Q: What does mBJ give for rhombohedral BaLaNO (R3m)?
A: The m$_e$* is 0.72 m0.

Task: estimate the DFT (LDA) result for hexagonal SrZnOTe (P6$_3$mc).
Answer: m$_e$* 0.17 m0

Q: What does TASK give for rhombohedral RbScTe$_2$ (R$\bar{3}$m)?
A: The m$_e$* is 0.81 m0.

Q: What does DFT-HSE06 give for orthorhombic Cd$_2$Mg$_3$S$_3$Se$_2$ (Imm2)?
A: The m$_e$* is 0.21 m0.